Computed values

Q: What does DFT-HSE06 give for a Ru_i center in 4H-SiC (4H polytype, charge +1, spin 1/2, about Cs symmetry, nucleus: Si with 4 C at 1.88 Å, 3.76 Å from the atom with the most spin) (remark: the isotropic part lacks core polarization)?
A: The eigenvalue of A(²⁹Si) closest to zero is -23.9 MHz, the ²⁹Si A-tensor principal component of second-largest magnitude is -24.4 MHz and the ²⁹Si HF tensor principal value Aii (largest in magnitude) is -30.1 MHz.

Task: estimate the DFT-HSE06 result for a Te_Si-O_i pair in diamond cubic Si in Fd-3m, no. 227 (charge +1, spin 1/2, about Cs symmetry, nucleus: Si with 4 Si at 2.35 to 2.36 Å, 3.63 Å from the atom with the most spin, mean of 2 alike) (remark: probably depends on the cell's size; rough, as it's sensitive to the k-mesh; the isotropic part lacks core polarization).
Answer: eigenvalue of A(²⁹Si) closest to zero -14.5 MHz, ²⁹Si A-tensor principal component of second-largest magnitude -15.5 MHz and ²⁹Si HF tensor principal value Aii (largest in magnitude) -16.8 MHz